{"formula": "RP Ca5Zr4O13", "case": "stress-free, space group Cmc21, the ideal Ruddlesden-Popper cell's axes a ≤ b", "xc": "LDA", "remark": "the same calculation in PBEsol on the r2SCAN+rVV10 structure missed its lab check", "optical dielectric constant along the a axis": 4.55, "ε^∞_bb": 4.55, "optical-frequency dielectric constant for E ∥ c": 4.44}
{"formula": "8-formula-unit BaZrO3 perovskite supercell with 1 Ce substituted for Zr", "case": "stress-free, space group R-3, pseudocubic axes a ≤ b ≤ c", "xc": "PBEsol", "remark": "the same calculation in PBEsol on the r2SCAN+rVV10 structure missed its lab check", "optical dielectric constant along the a axis": 5.02, "ε^∞_bb": 5.02, "optical-frequency dielectric constant for E ∥ c": 5.02}
{"formula": "8-formula-unit perovskite SrZrO3 cell containing 1 Ga in place of Zr and 1 H on interstitial sites", "case": "lowest arrangement found, stress-free, space group P1, pseudocubic axes a ≤ b ≤ c", "xc": "PBEsol on r2SCAN+rVV10 geometries", "remark": "this method missed its lab check", "optical dielectric constant along the a axis": 4.61, "ε^∞_bb": 4.60, "optical-frequency dielectric constant for E ∥ c": 4.54}
{"formula": "8-formula-unit CaTiO3 perovskite supercell with 1 Ce substituted for Ti", "case": "stress-free, space group P1, pseudocubic axes a ≤ b ≤ c", "xc": "PBEsol", "remark": "the same calculation in PBEsol on the r2SCAN+rVV10 structure missed its lab check", "optical dielectric constant along the a axis": 5.80, "ε^∞_bb": 5.75, "optical-frequency dielectric constant for E ∥ c": 5.71}
{"formula": "rutile TiO2 codoped with 1 Dy_Ti and 1 Ta_Ti per 16 f.u.", "case": "lowest arrangement found, stress-free, space group Cm, the ideal rutile cell's axes a ≤ b", "xc": "PBEsol", "remark": "the same calculation in PBEsol on the r2SCAN+rVV10 structure missed its lab check; the rutile cell can't hold a distortion that may lower it", "optical dielectric constant along the a axis": 6.89, "ε^∞_bb": 6.89, "optical-frequency dielectric constant for E ∥ c": 7.94}
{"formula": "perovskite SrZrO3 with 1 Y_Zr and 1 Nb_Zr substitutions in 8 formula units", "case": "lowest arrangement found, stress-free, space group P-1, pseudocubic axes a ≤ b ≤ c", "xc": "PBEsol", "remark": "the same calculation in PBEsol on the r2SCAN+rVV10 structure missed its lab check", "optical dielectric constant along the a axis": 4.67, "ε^∞_bb": 4.70, "optical-frequency dielectric constant for E ∥ c": 4.70}
{"formula": "yttrium-doped TiO2 anatase with interstitial lithium (1 Y in place of Ti and 1 Li_int in 16 formula units)", "case": "lowest arrangement found, stress-free, space group P1, the ideal anatase cell's axes a ≤ b", "xc": "PBEsol on r2SCAN+rVV10 geometries", "remark": "this method missed its lab check", "optical dielectric constant along the a axis": 6.47, "ε^∞_bb": 6.43, "optical-frequency dielectric constant for E ∥ c": 5.95}
{"formula": "8-formula-unit CaTiO3 perovskite supercell with 2 Na substituted for Ca and 2 Ta for Ti", "case": "one quasi-random cell, stress-free, space group P1, pseudocubic axes a ≤ b ≤ c", "xc": "PBEsol on r2SCAN+rVV10 geometries", "remark": "this method missed its lab check", "optical dielectric constant along the a axis": 5.88, "ε^∞_bb": 5.87, "optical-frequency dielectric constant for E ∥ c": 5.67}
{"formula": "8-formula-unit SrZrO3 perovskite supercell with 1 Al substituted for Zr and 1 F for O", "case": "lowest arrangement found, stress-free, space group P1, pseudocubic axes a ≤ b ≤ c", "xc": "PBEsol on r2SCAN+rVV10 geometries", "remark": "this method missed its lab check", "optical dielectric constant along the a axis": 4.51, "ε^∞_bb": 4.52, "optical-frequency dielectric constant for E ∥ c": 4.46}
{"formula": "a (100) superlattice of anatase TiO2 and GeO2", "case": "2 and 1 cation planes in turn, stress-free, space group Imma, the ideal anatase cell's axes", "xc": "PBEsol", "remark": "the same calculation in PBEsol on the r2SCAN+rVV10 structure missed its lab check", "optical dielectric constant along the a axis": 5.79, "ε^∞_bb": 5.76, "optical-frequency dielectric constant for E ∥ c": 5.54}
{"formula": "8-formula-unit CaTiO3 perovskite supercell with 1 Zn substituted for Ca", "case": "stress-free, space group Pm, pseudocubic axes a ≤ b ≤ c", "xc": "PBEsol on r2SCAN+rVV10 geometries", "remark": "this method missed its lab check", "optical dielectric constant along the a axis": 6.21, "ε^∞_bb": 6.14, "optical-frequency dielectric constant for E ∥ c": 5.74}
{"formula": "8-formula-unit PbTiO3 perovskite supercell with 2 Zr substituted for Ti", "case": "one quasi-random cell, stress-free, space group P4mm, pseudocubic axes a ≤ b ≤ c", "xc": "PBEsol on r2SCAN+rVV10 geometries", "remark": "this method missed its lab check; functionals give different forms of the perovskite cell", "optical dielectric constant along the a axis": 6.89, "ε^∞_bb": 6.89, "optical-frequency dielectric constant for E ∥ c": 6.44}
{"formula": "perovskite KNbO3", "case": "(110) film at -2% biaxial strain, space group Amm2, pseudocubic axes a ≤ b", "xc": "LDA", "remark": "the same calculation in PBEsol on the r2SCAN+rVV10 structure missed its lab check", "optical dielectric constant along the a axis": 5.60, "ε^∞_bb": 5.60, "optical-frequency dielectric constant for E ∥ c": 6.04}
{"formula": "Ba-substituted rocksalt CaO (4 Ba_Ca per 16-f.u. cell)", "case": "one quasi-random cell, stress-free, space group P1, pseudocubic axes a ≤ b ≤ c", "xc": "PBEsol", "remark": "the same calculation in PBEsol on the r2SCAN+rVV10 structure missed its lab check", "optical dielectric constant along the a axis": 4.14, "ε^∞_bb": 4.04, "optical-frequency dielectric constant for E ∥ c": 4.04}
{"formula": "dysprosium-doped TiO2 anatase with interstitial hydrogen (1 Dy in place of Ti and 1 H_int in 16 formula units)", "case": "lowest arrangement found, stress-free, space group Pm, the ideal anatase cell's axes a ≤ b", "xc": "PBEsol", "remark": "the same calculation in PBEsol on the r2SCAN+rVV10 structure missed its lab check", "optical dielectric constant along the a axis": 6.38, "ε^∞_bb": 6.49, "optical-frequency dielectric constant for E ∥ c": 5.95}
{"formula": "rutile-phase TiO2 in which, per 12 formula units, P occupies 4 of the Ti sites and 1 Ti site is left empty", "case": "lowest arrangement found, stress-free, space group C2, the ideal rutile cell's axes a ≤ b", "xc": "LDA", "remark": "the same calculation in PBEsol on the r2SCAN+rVV10 structure missed its lab check; the rutile cell is partly reconstructed", "optical dielectric constant along the a axis": 4.87, "ε^∞_bb": 5.07, "optical-frequency dielectric constant for E ∥ c": 4.79}
{"formula": "perovskite BaTiO3 with 2 Ca for Ba and 2 Zr for Ti in 8 formula units", "case": "one quasi-random cell, stress-free, space group Cm, pseudocubic axes a ≤ b ≤ c", "xc": "LDA", "remark": "the same calculation in PBEsol on the r2SCAN+rVV10 structure missed its lab check", "optical dielectric constant along the a axis": 5.73, "ε^∞_bb": 5.73, "optical-frequency dielectric constant for E ∥ c": 5.27}
{"formula": "8-formula-unit SrTiO3 perovskite supercell with 4 Ba substituted for Sr", "case": "one quasi-random cell, (110) film at -2% biaxial strain, space group Ama2, pseudocubic axes a ≤ b", "xc": "LDA", "remark": "the same calculation in PBEsol on the r2SCAN+rVV10 structure missed its lab check; for one orientation of the dopants", "optical dielectric constant along the a axis": 6.29, "ε^∞_bb": 6.29, "optical-frequency dielectric constant for E ∥ c": 6.50}
{"formula": "8-formula-unit perovskite BaTiO3 cell containing 1 In in place of Ti and 1 H on interstitial sites", "case": "lowest arrangement found, stress-free, space group P1, pseudocubic axes a ≤ b ≤ c", "xc": "PBEsol", "remark": "the same calculation in PBEsol on the r2SCAN+rVV10 structure missed its lab check", "optical dielectric constant along the a axis": 5.66, "ε^∞_bb": 5.48, "optical-frequency dielectric constant for E ∥ c": 5.36}
{"formula": "coherent, periodic (111) multilayer of perovskite-phase CaTiO3 and CaHfO3", "case": "2 and 2 cation planes in turn, stress-free, space group Pc, pseudocubic axes a ≤ b ≤ c", "xc": "PBEsol on r2SCAN+rVV10 geometries", "remark": "this method missed its lab check", "optical dielectric constant along the a axis": 5.23, "ε^∞_bb": 5.27, "optical-frequency dielectric constant for E ∥ c": 5.27}
{"formula": "coherent, periodic (001) multilayer of perovskite-phase SrTiO3 and CaTiO3", "case": "1 and 3 cation planes in turn, stress-free, space group Pmc21, pseudocubic axes a ≤ b", "xc": "LDA", "remark": "the same calculation in PBEsol on the r2SCAN+rVV10 structure missed its lab check", "optical dielectric constant along the a axis": 6.31, "ε^∞_bb": 6.31, "optical-frequency dielectric constant for E ∥ c": 6.29}
{"formula": "perovskite BaTiO3 with 1 Pb for Ba in 8 formula units", "case": "stress-free, space group R3m, pseudocubic axes a ≤ b ≤ c", "xc": "LDA", "remark": "the same calculation in PBEsol on the r2SCAN+rVV10 structure missed its lab check", "optical dielectric constant along the a axis": 6.45, "ε^∞_bb": 6.45, "optical-frequency dielectric constant for E ∥ c": 6.45}
{"formula": "perovskite BaZrO3 with 1 Na for Ba and 1 F for O in 8 formula units", "case": "lowest arrangement found, stress-free, space group Amm2, pseudocubic axes a ≤ b ≤ c", "xc": "PBEsol on r2SCAN+rVV10 geometries", "remark": "this method missed its lab check", "optical dielectric constant along the a axis": 4.81, "ε^∞_bb": 4.81, "optical-frequency dielectric constant for E ∥ c": 4.68}
{"formula": "8-formula-unit SrZrO3 perovskite supercell with 4 Hf substituted for Zr", "case": "one quasi-random cell, stress-free, space group P-1, pseudocubic axes a ≤ b ≤ c", "xc": "LDA", "remark": "the same calculation in PBEsol on the r2SCAN+rVV10 structure missed its lab check", "optical dielectric constant along the a axis": 4.54, "ε^∞_bb": 4.58, "optical-frequency dielectric constant for E ∥ c": 4.58}